Computed values

Crystal  Symmetry  System  Method  Remark  Result
monoclinic gallium oxide  -  S_O-Va_O, on the O site with 3 Ga neighbours at a mean 1.91 Å and the O site with 4 Ga neighbours at a mean 2.01 Å, net spin 0 μB at charge +2 and 1 μB at charge +1, in a metastable form at charge +1  HISS  one charge is never the lowest (negative U); the host also self-traps holes; such barriers missed their lab check, and real ones can be far lower  classical hole trapping barrier from configuration-coordinate potential energy curves, defect charge +1 before capture 2.26 eV
c-indium oxide  -  Ir_In, on the In site with 6 O neighbours at a mean 2.18 Å, net spin 3 μB at charge +3 and 2 μB at charge +2  DD-r²SCAN  the host also self-traps holes; such barriers missed their lab check, and real ones can be far lower  classical hole trapping barrier from configuration-coordinate potential energy curves, defect charge +2 before capture 0.00 eV; Marcus-theory energy barrier to hole capture, initial charge +2 0.00 eV
baddeleyite-type hafnium oxide  -  Ti_Hf-Va_O, on the O site with 3 Hf neighbours at a mean 2.08 Å, net spin 1 μB at charge +1 and 2 μB at charge 0  HSE  a real capture probably passes through an excited state; such barriers missed their lab check, and real ones can be far lower  classical barrier for electron capture at charge state +1 (configuration-coordinate diagram) 0.07 eV; non-radiative electron-capture barrier by Marcus theory, starting from charge state +1 0.06 eV
alpha-Al2O3  R-3c  La on Al's site next to a vacancy of O, net spin 0 μB at charge +2 and 1 μB at charge +1, in a metastable form at charge +1  r²SCAN  such barriers missed their lab check, and real ones can be far lower  classical barrier for electron capture at charge state +2 (configuration-coordinate diagram) 0.96 eV; non-radiative electron-capture barrier by Marcus theory, starting from charge state +2 0.83 eV; classical hole trapping barrier from configuration-coordinate potential energy curves, defect charge +1 before capture 0.88 eV; Marcus-theory energy barrier to hole capture, initial charge +1 0.80 eV
m-zirconia  -  Ti_Zr, net spin 0 μB at charge 0 and 1 μB at charge -1  HSE  such barriers missed their lab check, and real ones can be far lower  classical barrier for electron capture at charge state 0 (configuration-coordinate diagram) 0.06 eV; non-radiative electron-capture barrier by Marcus theory, starting from charge state 0 0.07 eV
3C-SiC  F-43m  vanadium (V, which isn't a vacancy) on Si's site, net spin 0 μB at charge +1 and 1 μB at charge 0  DD-r²SCAN  such barriers missed their lab check, and real ones can be far lower  classical barrier for electron capture at charge state +1 (configuration-coordinate diagram) 0.62 eV; non-radiative electron-capture barrier by Marcus theory, starting from charge state +1 0.62 eV; classical hole trapping barrier from configuration-coordinate potential energy curves, defect charge 0 before capture 0.71 eV; Marcus-theory energy barrier to hole capture, initial charge 0 0.63 eV
α-quartz silica  -  B_Si-P_Si, net spin 1 μB at charge -1 and 0 μB at charge -2, in a metastable form at charge -2  DD-r²SCAN  one charge is never the lowest (negative U); the pair isn't bound at some charges; one vibration describes it poorly; such barriers missed their lab check, and real ones can be far lower  classical barrier for electron capture at charge state -1 (configuration-coordinate diagram) 0.01 eV; non-radiative electron-capture barrier by Marcus theory, starting from charge state -1 0.01 eV
wurtzite aluminum nitride  P63mc, No. 186  Re_Al, net spin 1 μB at charge -1 and 0 μB at charge -2, in a metastable form at charge -1  r²SCAN  a lower electronic state was found; such barriers missed their lab check, and real ones can be far lower  classical barrier for electron capture at charge state -1 (configuration-coordinate diagram) 0.00 eV; non-radiative electron-capture barrier by Marcus theory, starting from charge state -1 0.00 eV
rhombohedral perovskite lanthanum aluminate  -  Cu_Al, net spin 2 μB at charge 0 and 1 μB at charge -1  HSE  from an extrapolated curve; such barriers missed their lab check, and real ones can be far lower  classical barrier for electron capture at charge state 0 (configuration-coordinate diagram) 1.35 eV
α-quartz germanium dioxide  -  Al_Ge, net spin 1 μB at charge 0 and 0 μB at charge -1  r²SCAN  such barriers missed their lab check, and real ones can be far lower  classical barrier for electron capture at charge state 0 (configuration-coordinate diagram) 1.88 eV
diamond cubic Si  Fd-3m  C on Si's site next to interstitial N, net spin 0 μB at charge +1 and 1 μB at charge 0  r²SCAN  the carrier changes its orbital on the way; such barriers missed their lab check, and real ones can be far lower  classical hole trapping barrier from configuration-coordinate potential energy curves, defect charge 0 before capture 0.00 eV; Marcus-theory energy barrier to hole capture, initial charge 0 0.00 eV
diamond-cubic germanium  Fd-3m, No. 227  N_Ge-O_i, net spin 0 μB at charge +1 and 1 μB at charge 0  DD-r²SCAN  such barriers missed their lab check, and real ones can be far lower  classical hole trapping barrier from configuration-coordinate potential energy curves, defect charge 0 before capture 0.08 eV; Marcus-theory energy barrier to hole capture, initial charge 0 0.02 eV
HfZrO4  Pc  Mg on Hf's site next to interstitial H, net spin 1 μB at charge 0 and 0 μB at charge -1, in a metastable form at charge -1  HISS  one charge is never the lowest (negative U); the host also self-traps holes; such barriers missed their lab check, and real ones can be far lower  classical hole trapping barrier from configuration-coordinate potential energy curves, defect charge -1 before capture 0.00 eV; Marcus-theory energy barrier to hole capture, initial charge -1 0.00 eV
zinc-blende gallium antimonide  -  O_Sb, net spin 1 μB at charge 0 and 0 μB at charge -1, in a metastable form at charge -1  r²SCAN  one charge is never the lowest (negative U); such barriers missed their lab check, and real ones can be far lower  classical barrier for electron capture at charge state 0 (configuration-coordinate diagram) 0.02 eV; non-radiative electron-capture barrier by Marcus theory, starting from charge state 0 0.02 eV; Marcus-theory energy barrier to hole capture, initial charge -1 0.02 eV
rutile TiO2  P42/mnm  Ni on Ti's site, net spin 1 μB at charge +1 and 0 μB at charge 0  HISS  one charge is never the lowest (negative U); the spin is unsure; the same atoms are lower as another defect; a lower electronic state was found; depends on the cell's size; such barriers missed their lab check, and real ones can be far lower  classical barrier for electron capture at charge state +1 (configuration-coordinate diagram) 1.66 eV
cubic diamond (carbon)  -  Cl_C, net spin 2 μB at charge -1 and 1 μB at charge -2  HISS  such barriers missed their lab check, and real ones can be far lower  classical barrier for electron capture at charge state -1 (configuration-coordinate diagram) 0.00 eV; non-radiative electron-capture barrier by Marcus theory, starting from charge state -1 0.00 eV
cubic indium phosphide  F-43m, No. 216  Re_In, net spin 2 μB at charge +2 and 1 μB at charge +1  HISS  such barriers missed their lab check, and real ones can be far lower  classical hole trapping barrier from configuration-coordinate potential energy curves, defect charge +1 before capture 0.05 eV; Marcus-theory energy barrier to hole capture, initial charge +1 0.05 eV
hafnium silicate (HfSiO4)  I41/amd, No. 141  Zn_Hf, net spin 0 μB at charge 0 and 1 μB at charge -1, in a metastable form at charge -1  HSE  a lower electronic state was found; one charge is never the lowest (negative U); one vibration describes it poorly; from an extrapolated curve; such barriers missed their lab check, and real ones can be far lower  classical barrier for electron capture at charge state 0 (configuration-coordinate diagram) 0.11 eV
InGaZnO4  P2/m  Sn on Ga's site next to Zn on Ga's site, with its cations ordered, net spin 1 μB at charge +1 and 0 μB at charge 0  HISS  such barriers missed their lab check, and real ones can be far lower  classical barrier for electron capture at charge state +1 (configuration-coordinate diagram) 0.69 eV
zinc-blende gallium arsenide  -  Sn_Ga-Va_As, net spin 0 μB at charge 0 and 1 μB at charge -1  DD-r²SCAN  the same atoms are lower as another defect; such barriers missed their lab check, and real ones can be far lower  classical barrier for electron capture at charge state 0 (configuration-coordinate diagram) 0.02 eV; non-radiative electron-capture barrier by Marcus theory, starting from charge state 0 0.01 eV
zircon (ZrSiO4)  -  Va_Si, net spin 1 μB at charge -1 and 0 μB at charge -2, in a metastable form at charge -2  DD-r²SCAN  one charge is never the lowest (negative U); one vibration describes it poorly; such barriers missed their lab check, and real ones can be far lower  classical barrier for electron capture at charge state -1 (configuration-coordinate diagram) 0.72 eV; non-radiative electron-capture barrier by Marcus theory, starting from charge state -1 0.15 eV; Marcus-theory energy barrier to hole capture, initial charge -2 0.71 eV
h-boron nitride  P63/mmc, No. 194  Mg_B, net spin 2 μB at charge +1 and 1 μB at charge 0  DD-r²SCAN  it has rearranged away from the named sites; from an extrapolated curve; such barriers missed their lab check, and real ones can be far lower  classical hole trapping barrier from configuration-coordinate potential energy curves, defect charge 0 before capture 0.44 eV
rutile tin dioxide  -  S_O, net spin 0 μB at charge +2 and 1 μB at charge +1, in a metastable form at charge +2  DD-r²SCAN  one charge is never the lowest (negative U); a lower electronic state was found; one vibration describes it poorly; from an extrapolated curve; such barriers missed their lab check, and real ones can be far lower  classical barrier for electron capture at charge state +2 (configuration-coordinate diagram) 0.09 eV; non-radiative electron-capture barrier by Marcus theory, starting from charge state +2 0.01 eV; Marcus-theory energy barrier to hole capture, initial charge +1 0.13 eV
wurtzite ZnO  P63mc  Ru on Zn's site, net spin 5 μB at charge +1 and 4 μB at charge 0  r²SCAN  one charge would lose its carrier to a band; the carrier changes its orbital on the way; from an extrapolated curve; such barriers missed their lab check, and real ones can be far lower  classical barrier for electron capture at charge state +1 (configuration-coordinate diagram) 0.34 eV; non-radiative electron-capture barrier by Marcus theory, starting from charge state +1 0.33 eV; Marcus-theory energy barrier to hole capture, initial charge 0 0.13 eV
magnesium oxide (MgO)  Fm-3m, No. 225  B_Mg, net spin 0 μB at charge +1 and 1 μB at charge 0  HSE  from an extrapolated curve; such barriers missed their lab check, and real ones can be far lower  classical barrier for electron capture at charge state +1 (configuration-coordinate diagram) 0.14 eV; non-radiative electron-capture barrier by Marcus theory, starting from charge state +1 0.15 eV; Marcus-theory energy barrier to hole capture, initial charge 0 1.88 eV
hexagonal La2O3  P-3m1  N on O's site, net spin 1 μB at charge +4 and 2 μB at charge +3, in a metastable form at charge +4  HISS  may be a broken-symmetry spin state; one charge is never the lowest (negative U); the host also self-traps holes; such barriers missed their lab check, and real ones can be far lower  classical hole trapping barrier from configuration-coordinate potential energy curves, defect charge +3 before capture 0.04 eV; Marcus-theory energy barrier to hole capture, initial charge +3 0.04 eV
beta-Si3N4  P63/m  P on Si's site next to P on Si's site, net spin 0 μB at charge +2 and 1 μB at charge +1  DD-r²SCAN  one charge is never the lowest (negative U); the pair isn't bound at some charges; such barriers missed their lab check, and real ones can be far lower  classical hole trapping barrier from configuration-coordinate potential energy curves, defect charge +1 before capture 0.57 eV; Marcus-theory energy barrier to hole capture, initial charge +1 0.72 eV
2H-tungsten diselenide  -  Re_W, net spin 1 μB at charge 0 and 0 μB at charge -1  HISS  a lower electronic state was found; such barriers missed their lab check, and real ones can be far lower  classical barrier for electron capture at charge state 0 (configuration-coordinate diagram) 0.01 eV; non-radiative electron-capture barrier by Marcus theory, starting from charge state 0 0.01 eV; Marcus-theory energy barrier to hole capture, initial charge -1 1.53 eV
antiferrodistortive strontium titanate  -  Pt_Ti, net spin 0 μB at charge 0 and 1 μB at charge -1  HSE  depends on the cell's size; may include a distortion of the host itself; such barriers missed their lab check, and real ones can be far lower  classical hole trapping barrier from configuration-coordinate potential energy curves, defect charge -1 before capture 0.66 eV
alpha-gallium nitride  -  Cd_Ga-Zn_Ga, net spin 2 μB at charge 0 and 1 μB at charge -1  r²SCAN  depends on the cell's size; from an extrapolated curve; such barriers missed their lab check, and real ones can be far lower  classical hole trapping barrier from configuration-coordinate potential energy curves, defect charge -1 before capture 0.00 eV
zinc-blende CdTe  F-43m  vacancy of Te, net spin 1 μB at charge +1 and 0 μB at charge 0  r²SCAN  one charge is never the lowest (negative U); one vibration describes it poorly; from an extrapolated curve; such barriers missed their lab check, and real ones can be far lower  classical hole trapping barrier from configuration-coordinate potential energy curves, defect charge 0 before capture 0.07 eV
wurtzite beryllium oxide  -  Va_O, net spin 1 μB at charge -3 and 0 μB at charge -4, in a metastable form at charge -3  HISS  one charge is never the lowest (negative U); the same atoms are lower as another defect; an unsure charge correction; the carrier changes its orbital on the way; one vibration describes it poorly; such barriers missed their lab check, and real ones can be far lower  classical barrier for electron capture at charge state -3 (configuration-coordinate diagram) 0.00 eV; non-radiative electron-capture barrier by Marcus theory, starting from charge state -3 0.02 eV